Ru diffusion along the Σ5 (310)[001] symmetric tilt grain boundary in fcc Cu
functional: r²SCAN
remark: this method missed its lab check
migration barrier of the pair of substitutional Ru and a vacancy on Cu sites (along [001]): 1.00 eV
migration barrier of the pair of substitutional Ru and a vacancy on Cu sites (along [1-30]): 1.25 eV
migration barrier of the Ru interstitial or interstitialcy (along [001]): 1.08 eV